Computed values

With LDA, we obtain for Ru substituting for Ge in Cu2GeS3 in Cm (1 in 5) a near-Fermi-level density of states (DOS, window half-width ≈ 0.4 eV) of 0.215 states/eV per atom.
With r²SCAN, we obtain for the (10-10) surface of Zr2Ge in P-62m (19.2 Å film) a WF of 3.64 eV.
With AM05, we obtain for TiNiAl₃ in Cmcm (remark: doubtful: it includes the strain energy of another functional's geometry) a mixing energy relative to Ti₂Al₃ and Ni₂Al₃ in the I4/mmm structure of 142.0 meV atom⁻¹.
With HSE06, we obtain for a neutral Mg vacancy in Mg2RhAl3 in P63/mmc (36-atom cell) a near-Fermi-level density of states (DOS, window half-width ≈ 0.4 eV) of 0.351 states/eV per atom.
With HSE06, we obtain for a Sc₂Fe₃Cu(101̄0) slab in P6₃/mmc (12.5 Å thin film) a near-Fermi-level density of states (DOS, window half-width ≈ 0.2 eV) of 0.438 states/eV per atom, a spin polarization near E_F of -11.65 % and a maximum spin magnetic moment on a single atom of 3.135 μB.
Calculations on neutral ruthenium on the lanthanum site in SrLaRu₂Ge₂ in P4mm (relative to the pure elements, supercell of 24 atoms) with LDA (remark: doubtful: it includes the strain energy of another functional's geometry) yield an E_form of 4.48 eV.
Calculations on Pd₃InSn₂ in Cmcm with HSE06 yield a computed E_gap of 0.00 eV.
With PBEsol, we obtain for a neutral O vacancy (next to 1 Ca and 1 Sn) in Ba3CaSn2O9 in P-3m1 (30-atom cell, from the pure elements) an E_form of -0.34 eV.